First-principles data

crystal; symmetry; system; functional; result
MgCd4S4Te; I-4m2; -; DFT-r2SCAN; "lattice constant a 4.253 Å; lattice constant c 29.44 Å; density 4.553 g/cm³; mean distance to the nearest neighbour 2.558 Å"
trigonal AuAgCl6 (gold silver chloride); P312; biaxially strained by +2.25% in the (0001) plane; DFT-HSE06; "lattice constant a 6.389 Å; lattice constant c 5.807 Å; density 4.186 g/cm³; mean distance to the nearest neighbour 2.390 Å; shortest distance from Cl to its first shell of neighbours 2.338 Å; longest distance from Cl to its first shell of neighbours 2.758 Å"